DFT results

With HSE, we obtain for near-interface V_O in a SiO$_2$/Si$_3$N$_4$ stack (1.5 Å into the amorphous SiO2 from interface 1, at a site bonded to 2 Si) (remark: one site in one model; one charge is only metastable; includes a wider rearrangement of the stack; the carrier is trapped on other atoms nearby; this method missed its lab check) a transition level above valence band of amorphous Si3N4 (+1/0) of -1.01 eV, a transition level below conduction band of amorphous Si3N4 (+1/0) of 5.45 eV, a transition level above valence band of amorphous SiO2 (+1/0) of 1.40 eV and a transition level below conduction band of amorphous SiO2 (+1/0) of 6.07 eV. With HSE06-D3(BJ)//r²SCAN+rVV10 with a CCSD(T) cluster correction, we obtain for the etch step (*O)2SiCl2 + HF(g) → (*O)SiCl2F + *OH (HF breaking the Si-O back bond) on (0001) face of alpha-quartz SiO$_2$ bearing 9.7 geminal silanols per square nanometer (1.44 nm² cell) (remark: r2SCAN+rVV10 missed its lab check on barriers) an activation barrier (from the adsorbed state) of 1.76 eV, a transition-state energy (relative to the separated reactants) of 1.34 eV and a reverse barrier of 1.18 eV. With r²SCAN, we obtain for an In atom (bonded to 5 O at 2.03 to 2.30 Å) in low-density amorphous InGaZnO$_4$ (4.75 g/cm³) (defect-free, quenched sample 8) (remark: such values missed their lab check, which had only other elements; a learned potential made the glass) a quadrupole coupling C_Q of ¹¹⁵In of -179 MHz and a field-gradient asymmetry η of 0.75. With scalar-relativistic LDA, we obtain for a free pair of neutral beryllium and tantalum atoms (lowest electronic state found, relative to the separate atoms) (remark: not checked against measurements) an interaction energy (0.45 Å apart) of 637.9 eV, an interaction energy (0.5 Å apart) of 464.5 eV and an interaction energy (0.6 Å apart) of 260.8 eV. With transition-state theory on r²SCAN+rVV10, we obtain for the reaction O-H* + HfCp(OMe)3 → O-Hf(OMe)3* + CpH (HfCp(OMe)3 = (cyclopentadienyl)trimethoxohafnium) on amorphous Al$_2$O$_3$ with 7.2×10¹⁴ OH/cm² (1.11 nm² cell, gas at 10 Pa) (remark: this method missed its lab check on sticking probabilities; a higher saddle may lie on the way; a lower path may exist; crowded by its periodic images; one patch of a glass that a learned potential made; other bonds change too; the slab has a lower form; with estimated vibrations) a log10 of the prefactor of the reaction from the adsorbed state in s⁻¹ (250 °C) of 13.1 and a log10 of the rate constant of the reaction from the adsorbed state in s⁻¹ (250 °C) of 3.1. Calculations on a Si self-interstitial in beta-Si$_3$N$_4$ in P6$_3$/m, No. 176 (charge -3, spin 1/2, about C3h symmetry, nucleus: N with 3 Si at 1.70 to 1.81 Å, 3.01 Å from the atom with the most spin, mean of 6 alike) with r²SCAN on HSE06 geometries (remark: in a test radical the isotropic part was over 25% off the all-electron value) yield an isotropic ¹⁴N hyperfine coupling a of 4.59 MHz and an axial ¹⁴N hyperfine coupling b (A∥ = a + 2b) of 1.78 MHz. With scalar-relativistic LDA, we obtain for an isolated pair of neutral S and Cu atoms (lowest electronic state found, relative to the separate atoms) (remark: not checked against measurements) an interaction energy (0.5 Å apart) of 885.8 eV, an interaction energy (0.6 Å apart) of 500.6 eV, an interaction energy (0.7 Å apart) of 274.5 eV, an interaction energy (0.8 Å apart) of 154.5 eV, an interaction energy (0.9 Å apart) of 90.65 eV and an interaction energy (1 Å apart) of 55.00 eV. With HSE, we obtain for a Si interstitial in cubic BAs (remark: a lower state may be missing; this method missed its lab check) a transition level above valence band (+2/0) of 0.89 eV, a transition level below conduction band (+2/0) of 0.93 eV, a transition level above valence band (0/-1) of 1.52 eV and a transition level below conduction band (0/-1) of 0.31 eV. With r²SCAN+rVV10, we obtain for monoclinic (P21/c) HfO2 with Y on 9.38% of the cation sites and P on 9.38% of the cation sites (stress-free, one quasi-random Hf26Y3P3O64 cell) a mean Born effective charge of Y of 3.92 e, a mean Born effective charge of Hf of 5.09 e, a mean Born effective charge of P of 4.05 e and a mean Born effective charge of O of -2.44 e. With r²SCAN, we obtain for an O atom (bonded to 1 In and 3 Zn; 3.79 Å from the defect) at an O vacancy holding two H (charge 0; as two H on metals; the missing O was bonded to 1 In and 3 Zn; nearest metals Zn at 2.0 Å, Zn at 2.1 Å, In at 2.4 Å, Zn at 2.6 Å and Zn at 2.6 Å) in amorphous In-Zn oxide (In:Zn = 1:5) (remark: not checked against measurements; a learned potential made the glass; with the core hole its sign may differ) an initial-state O 1s binding-energy shift (relative to its element's mean in the defect-free film) of 0.52 eV and an initial-state O 1s binding-energy shift (relative to the same atom without the defect) of -0.03 eV. With GGA-PBEsol, we obtain for antipolar orthorhombic (Pbca) ZrO2 with Ti on 6.25% of the cation sites (clamped to the polar phase's (111) plane at 0% biaxial strain, in its own lowest orientation, one quasi-random Zr30Ti2O64 cell) (remark: not checked against measurements) a calculated band gap (counting any defect levels) of 3.00 eV. Calculations on a shorted capacitor of wurtzite Al0.67Sc0.33N (0001) between Al(111) electrodes (8 cation planes thick, ordered alloy with zigzag chains of the rarer cation, fcc Al strained to fit the film, abrupt single-domain model) with LDA on r²SCAN+rVV10 geometries (remark: the same calculation in HSE06 missed its lab check; an electrode reconstructed) yield an electron barrier (interface that the polarization points away from) of 0.69 eV, an electron barrier (interface that the polarization points toward) of 0.81 eV, a hole barrier (interface that the polarization points away from) of 2.13 eV and a hole barrier (interface that the polarization points toward) of 2.01 eV. Calculations on the reaction SiH2Cl2(g) → SiH2Cl* + Cl* (dissociative adsorption) at two neighbouring top atoms (bare Si and bare Si) on otherwise H-covered Si(111) (1.15 nm² cell) with RPBE//r²SCAN+rVV10 (remark: not checked against measurements) yield an adsorption energy before reaction (negative if bound) of 0.18 eV and a reaction energy (from the separated reactants to the product) of -1.84 eV. With HSE, we obtain for As on N's site in wurtzite AlN in P63mc (charge +1, spin 1/2, about C3v symmetry, nucleus: Al with 3 N at 1.85 to 1.86 Å and 1 As at 2.47 Å, 2.47 Å from the atom with the most spin) (remark: the isotropic part lacks core polarization) a principal ²⁷Al hyperfine value (smallest in size) of -15.0 MHz, a principal ²⁷Al hyperfine value (middle in size) of -41.4 MHz and a principal ²⁷Al hyperfine value (largest in size) of -41.4 MHz. With r²SCAN+rVV10//rev-vdW-DF2, we obtain for CH2CH2CH2C adsorbed on Ir(111) (remark: the same calculation in rev-vdW-DF2 missed its lab check) a formation energy (against CH4(g) and H2(g)) of 2.41 eV. With CCSD(T)//ωB97X-D3(BJ), we obtain for the gas-phase dissociative ionization e⁻ + SiH2(NMe2)2 → SiH2(NMe2) + NMe2⁺ + 2 e⁻ (remark: not checked against measurements; a ground state's spin is unsure; the ion is taken intact, though it has a lower isomer) a thermochemical threshold energy at 0 K of 12.95 eV.